DFT results

HSE06 on r2SCAN+rVV10 geometries run on sphalerite-structure Al0.75Sc0.25N:(Zn,Hf) with 8.33 at.% Zn and 8.33 at.% Hf relative to all cations, no applied stress, one SQS realization with cell contents Al28Sc12Hf4Zn4N48 (remark: not checked against measurements) finished: total energy relative to the wurtzite structure = 109.6 meV per formula unit
r2SCAN on HSE06 geometries run on monoclinic ZrO2 (space group P21/c), Nb on Zr's site next to interstitial F, charge -1, spin 1/2, about C1 symmetry, nucleus: Zr with 7 O at 2.05 to 2.30 Å, 3.38 Å from the atom with the most spin (remark: hardly checked against measurements for such a metal; the isotropic part is numerically unsure by about 3 MHz; the isotropic part lacks core polarization; in a test radical the isotropic part was over 25% off the all-electron value) finished: ⁹¹Zr isotropic hyperfine coupling constant = -3.84 MHz
rev-vdW-DF2 run on hydroxylated m-HfO2(-111) with 2.3 terminal and 2.3 bridging OH groups per nm², band of the antisymmetric Hf-O stretch of O bonded to two Hf (one mode per cell) at the reacting site after the step O-H* + Hf(OMe)4 → O-Hf(OMe)3* + MeOH, simulation cell of 1.3 nm² (remark: the product may have lower forms) finished: average interatomic distance in the bonds that stretch = 1.938 Å
r2SCAN with semicore states run on In-Ga-Zn oxide (amorphous, 3:1:1 metal atomic ratio), Zn atom (bonded to 4 O at 1.89 to 2.09 Å), defect-free quenched configuration #7 (remark: such values missed their lab check; a learned potential made the glass) finished: C_Q (e²qQ/h) of ⁶⁷Zn = 27.4 MHz